DFT results

r2SCAN+rVV10 gives an R-type MoSe₂ homobilayer with AbA BcB stacking (-2% in-plane biaxial strain, sites labeled bottom to top, uppercase for anions and lowercase for cations) (remark: not checked against measurements) an interlayer spacing between the facing atomic planes of 3.302 Å, an electrostatic potential step (vacuum above minus below) of -40.8 mV, an interlayer shear mode of rigid layers of 15.7 cm-1, an interlayer breathing mode of rigid layers of 27.9 cm-1, a splitting of the top two valence bands at K of 44 meV and a mean electrostatic potential at the upper layer's atoms minus the lower's of -38.7 mV.
transition-state theory on HSE06-D3(BJ)//r2SCAN+rVV10 gives the reaction AsH3(g) + Cl* → AsH2* + HCl(g) (exchange with a surface group; the two bonds swap partners) at a surface Ge atom next to Ge on Si(001)-2x1:Cl (in-plane supercell area 2.36 nm²) (remark: not checked against measurements) a log10 of the rate of crossing the barrier in s⁻¹ (from the gas at 1 Torr, per free site, 400 °C) of -1.9, a log10 of the rate of crossing the barrier in s⁻¹ (from the gas at 1 Torr, per free site, 600 °C) of -0.9, a log10 of the rate of crossing the barrier in s⁻¹ (from the gas at 1 Torr, per free site, 800 °C) of -0.2, a log10 of the rate of crossing the barrier in s⁻¹ (from the gas at 1 Torr, per free site, 1000 °C) of 0.3 and a log10 of the rate constant of crossing the barrier in s⁻¹ (from the adsorbed state, 400 °C) of 5.6.
harmonic transition-state theory on r2SCAN+rVV10//rev-vdW-DF2 predicts that the elementary step CH₃CH₂CH₂* + * → CH₃CHCH₂* + H* on Ir(111) (remark: the same calculation in rev-vdW-DF2 missed its lab check on barriers) has a log10 of the forward rate constant in s⁻¹ (200 °C) of 10.2, a log10 of the forward rate constant in s⁻¹ (300 °C) of 10.6, a log10 of the forward rate constant in s⁻¹ (400 °C) of 11.0 and a log10 of the backward rate constant in s⁻¹ (300 °C, per site at unit coverages) of 6.4.
a collision-limit estimate on ωB97M-V//PBE0-D3(BJ) predicts that the gas-phase reaction Si(SiH3)F3 → Si(SiH3)F2 + F (remark: not checked against measurements) has a log10 of an upper bound on the high-pressure rate constant in s⁻¹ (200 °C) of -55.0, a log10 of an upper bound on the high-pressure rate constant in s⁻¹ (300 °C) of -42.2 and a log10 of an upper bound on the high-pressure rate constant in s⁻¹ (400 °C) of -33.3.
r2SCAN on r2SCAN+rVV10 geometries predicts that substitutional Sr_Hf defect at the (100) 180° domain wall of Pca2_1 HfO₂ (same tetragonal distortion in both domains, no polar-layer offset, q = -2, defect at nonpolar parent coordinates (0, 0, 0), 51 Å² of DW per defect, DW motion without O leaving its cation tetrahedron) (remark: not checked against measurements; the fixed cell favours places midway through a step; depends on the cell's width; no true barrier, as the top lies below an end in this method; uncorrected for its images' field, which can attract the wall) has a barrier for the wall to step through the defect (easier direction) of -0.009 eV and a barrier for the wall to step through the defect (harder direction) of -0.008 eV.
RPBE//rev-vdW-DF2 predicts that the reaction Rh(Me-amd)(CO)2* + H* → Rh(CO)2* + HMe-amd* on Al/Rh-terminated RhAl(110) (HMe-amd: N,N'-dimethylacetamidine, Me-amd: N,N'-dimethylacetamidinate) (remark: this method puts whole depositions too far uphill) has a reaction energy (each species adsorbed separately) of -0.04 eV.
transition-state theory on HSE06-D3(BJ)//r2SCAN+rVV10 predicts that the ligand transfer F* + Hacac → acac* + HF, which hands acac to a top Y atom (originally bonded to 8 F) on YF₃(010) facet (1.66 nm² slab cell) (remark: r2SCAN+rVV10 missed its lab check on barriers; the products lie above the transition state) has a log10 of the rate constant of crossing the barrier in s⁻¹ (from the adsorbed state, 150 °C) of 6.5, a log10 of the rate constant of crossing the barrier in s⁻¹ (from the adsorbed state, 250 °C) of 7.6 and a log10 of the rate constant of crossing the barrier in s⁻¹ (from the adsorbed state, 350 °C) of 8.3.
scalar-relativistic MP2 gives an isolated pair of neutral Rh and Ta atoms (lowest electronic state found, spin-unrestricted) (remark: unlike r2SCAN's) a net number of unpaired spins (1.2 Å apart) of 2, a net number of unpaired spins (1.6 Å apart) of 0.00, a net number of unpaired spins (1.8 Å apart) of 0.00 and a net number of unpaired spins (2 Å apart) of 0.00.